When scandium ruthenium germanide (Sc₆Ru₅Ge) (Immm, no. 71) is calculated with r²SCAN, the shortest Sc–Ru bond length is 2.73 Å and the shortest Sc–Ge bond length is 2.84 Å.